1. NbMnNiAl [F-43m]: DFT (LDA) energy of formation -0.3 eV per atom
2. CaSn2S3 [No. 164]: DFT (LDA) bulk modulus 66 GPa
3. GaAl6NP6 [No. 8]: MACE-MPA-0 (machine-learned potential) shear modulus (Hill average) 44.85 GPa, Young's modulus (Hill average) 117.0 GPa, Poisson's ratio (Hill average) 0.304, Vickers hardness (empirical estimate) 6.772 GPa, longitudinal speed of sound in a polycrystal 7.691 km/s, transverse speed of sound in a polycrystal 4.080 km/s
4. Li2GeF6 [P321]: DFT-r2SCAN lowest optical phonon at the zone centre (negative if imaginary) 81.18 cm⁻¹, mean electronic relative permittivity 2.039, long-wavelength refractive index (mean over directions) 1.428, birefringence (extraordinary less ordinary index) -0.013